| Compound | Method | Remark | Result |
|---|---|---|---|
| WTeSe/WSSe vdW heterojunction | r2SCAN+rVV10 with HSE06 band edges | this method failed a lab check: barrier for holes | hole barrier from WSSe into WTeSe 0.157 eV |
| W0.5Mo0.5Te2/MoTeSe vdW heterojunction | r2SCAN+rVV10 with HSE06 band edges | this method failed a lab check: barrier for holes | hole barrier from MoTeSe into W0.5Mo0.5Te2 -0.775 eV |
| SiH/phosphorene vdW heterojunction | r2SCAN+rVV10 with HSE06 band edges | this method failed a lab check: barrier for holes | hole barrier from phosphorene into SiH 0.139 eV |
| WSSe/PtSeS vdW heterojunction | r2SCAN+rVV10 with HSE06 band edges | this method failed a lab check: barrier for holes | hole barrier from PtSeS into WSSe -1.40 eV |
| MoSe2/MoSSe vdW heterojunction | r2SCAN+rVV10 with HSE06 band edges | this method failed a lab check: barrier for holes | hole barrier from MoSSe into MoSe2 0.0324 eV |
| PtTeS/PdS2 vdW heterojunction | r2SCAN+rVV10 with HSE06 band edges | this method failed a lab check: barrier for holes | hole barrier from PdS2 into PtTeS 0.0760 eV |